First-principles data

With HSE06, we obtain for the Mg_Al–H_i center in alpha-Al2O3 (spin magnetic moments of 0 and 1 μB in charge states 0 and -1, respectively, metastable in charge state 0) (remark: one charge is never the lowest (negative U); one vibration describes it poorly; such values missed their lab check) a HR factor, q = 0, starting at the q = -1 geometry of 28, an effective phonon energy ħΩ in charge state 0, along the 0/-1 configuration coordinate of 156 meV and an effective phonon energy ħΩ in charge state -1, along the 0/-1 configuration coordinate of 70 meV.
Calculations on the S_O–Sn_Si center in low quartz (SiO2) (N↑ − N↓ equivalent to 0 μB at q = 0 and 1 μB at q = -1) with HSE06 (remark: one vibration describes it poorly; such values missed their lab check) yield a HR factor, q = 0, starting at the q = -1 geometry of 80, an effective phonon energy ħΩ in charge state 0, along the 0/-1 configuration coordinate of 19 meV, a HR factor, q = -1, starting at the q = 0 geometry of 60, an effective phonon energy ħΩ in charge state -1, along the 0/-1 configuration coordinate of 24 meV and a PL band width W(0 K) for hole capture by the -1 state of 0.60 eV.